Computed values

| compound | symmetry | case | theory | result |
|---|---|---|---|---|
| PtPdGeSi(010) surface | Pmc2_1, orthorhombic | 6.2 Å thick layer | PBE | WF 4.8 eV |
| Mg4PbP2As2 | P4/mmm, tetragonal | neutral Pb-on-As antisite defect (8-fold site), 36-atom cell, chemical potentials of the pure elements | PET-OMAD-S (machine-learned potential) | formation enthalpy 1.8 eV |
| B2NP | R3m | C substituting for P, 1 in 7 | MACE-MPA-0 (machine-learned potential) | substitutional energy 0.1 eV |
| Cd2HgS2Se | P3m1, trigonal | Al dopant on a Hg site, 1-in-4 replacement | RPBE | theoretical largest eigenvalue gap in the neighborhood of the Fermi level 0.498 eV; theoretical occupied-unoccupied gap 0.000 eV |